Computed values

* the reaction AlHF2* → AlHF* + F* on Al/Ir-terminated IrAl(110): harmonic transition-state theory on rev-vdW-DF2 (remark: this method missed its lab check on barriers; the saddle has no imaginary mode on a rigid slab) log10 of the probability of reaction per surface impingement from the gas at 300 °C 0.0